Simulation summary

alpha-aluminium oxide in R-3c, Tc incorporated on the Al sublattice (TcAl), charge +1, spin 3/2, about C3 symmetry, nucleus: Al with 6 O at 1.82 to 2.01 Å, 2.86 Å from the atom with the most spin, mean of 3 alike | HSE06 (remark: the isotropic part lacks core polarization) | isotropic ²⁷Al hyperfine coupling a 5.23 MHz | axial ²⁷Al hyperfine coupling b (A∥ = a + 2b) 0.85 MHz
the transition state in the aqueous cleavage of the Ta-O bond of TaO(OH)2-OTaO(OH)2 (a cluster model of Ta2O5) by OH⁻, no further explicit waters, etchant at 1 mol/L, hydrolysis; at this point: Ta-O breaks | B3LYP-D4/C-PCM | Ta-O distance (bond to the leaving group) 2.968 Å | magnitude of the imaginary frequency 61 cm-1
Al(CH3)2 adsorbate on Al-terminated RuAl(100) bearing 13.0 F atoms nm⁻², 1.07 nm² cell | RPBE//rev-vdW-DF2 (remark: the same calculation in rev-vdW-DF2 missed its lab check on clean surfaces; the surface itself rearranges) | formation energy (against Al(s), CH4(g) and H2(g)) -0.40 eV
amorphous Al2O3 on an amorphous InGa3Zn2O8 substrate, O atom (bonded to 3 Al at 1.77 to 1.84 Å; 3.1 Å from the defect's centre; 3.4 Å into the amorphous Al2O3 from the interface) at an O vacancy (charge 0; 1.2 Å into the amorphous Al2O3 from the interface) in a stack | r2SCAN ΔSCF on HSE06 geometries (remark: atoms' shifts narrowly missed their lab check; one small model of the interface; includes a wider rearrangement of the stack; atoms move off their sites) | core-level O 1s binding-energy shift (relative to the same atom without the defect) 0.38 eV
clean GaN(10-10), C atom (bonded to H and 2 C, and to N of the surface) of intact adsorbed RuCp2, coverage 1.01 per nm² | PBEsol ΔSCF on r2SCAN+rVV10 geometries (remark: its lab check passed, but had no case like this; partly dissociated, with a bond stretched by over 18%) | core-level C 1s binding energy (from the vacuum level of the adsorbate-free surface, calibrated to one measured line) 290.64 eV
wz-GaN:Be,Ti with 12.5% Be and 12.5% Ti as percentages of all cation sites, stress-free, one quasi-random Ga36Be6Ti6N48 cell, uniform polarization reversal through the layered hexagonal structure | r2SCAN+rVV10 (remark: this method missed its lab check; real films switch at far lower fields) | intrinsic coercive field from the path's steepest slope (forward) 27.1 MV/cm | intrinsic coercive field from the path's steepest slope (backward) 27.6 MV/cm
amorphous W45Si30N25, melt-quenched | r2SCAN on PBEsol geometries (remark: its elements have begun to separate, so it may depend on the cell's size; a learned potential made the glass) | rough share of the projected density of states at the Fermi level (on W) 88 % | rough share of the projected density of states at the Fermi level (on Si) 6 % | rough share of the projected density of states at the Fermi level (on N) 6 %
O vacancy near the interface of amorphous HfO2 on one-layer MoS2, 3.0 Å into the amorphous HfO2 from interface 2, at a site bonded to 4 Hf | HISS (remark: one site in one model; one charge is only metastable; the same calculation in HSE06 missed its lab check) | transition level above valence band of monolayer MoS2 (+1/0) 3.02 eV